DFT results

KAl4O6I in P6/mmm | PBEsol | lowest zone-center optical phonon frequency (negative if imaginary) -89.81 cm^-1
ordered FeSe0.5S0.5 in P-6m2, in the Ti2SeS lattice | PBEsol | lowest zone-center optical phonon frequency (negative if imaginary) 72.24 cm^-1
HfS2, freestanding sheet | MACE-MPA-0 (machine-learned potential) | lowest zone-center optical phonon frequency (negative if imaginary) 161.1 cm^-1
SiGe7 in Pmm2, +1.5% shear strain between [100] and [010] | PBE | lowest zone-center optical phonon frequency (negative if imaginary) 72.45 cm^-1